Calculated properties

Calculations on the band of the O-H stretch of weakly hydrogen-bonded OH bonded to Si (3 modes per cell) at the reacting site before the step O-HfBr3* + H2O → O-HfBr2(OH)* + HBr (earlier: HfBr4 binds at O-H and loses Br as HBr) on Q³ α-cristobalite SiO2(101) surface (4.9 SiOH nm⁻²) (1.6 nm² cell) with rev-vdW-DF2 (remark: such values missed their lab check in r2SCAN+rVV10) yield an intensity-weighted mean harmonic frequency of 3626 cm^-1.